clean Ru(0001) compared with amorphous HfO2 with an OH density of 6.7 nm⁻², initial uptake of (cyclopentadienyl)tris(dimethylamido)hafnium after the inhibitor 1,3-dimethylimidazol-2-ylidene (100 Pa; a full layer wherever it stays), precursor at 10 Pa; transition-state theory on r²SCAN+rVV10 (no better than guessing on published processes) (remark: this method missed its lab check on sticking probabilities; first steps on ideal surfaces, not a film's selectivity; one patch of a glass that a learned potential made; this approach missed its lab check on selectivity; uptake on Ru(0001) may be too low); log10 uptake rate on Ru(0001) minus log10 uptake rate on HfO2 at 150 °C -44.4; log10 uptake rate on Ru(0001) minus log10 uptake rate on HfO2 at 250 °C -38.3; log10 uptake rate on Ru(0001) minus log10 uptake rate on HfO2 at 350 °C -33.9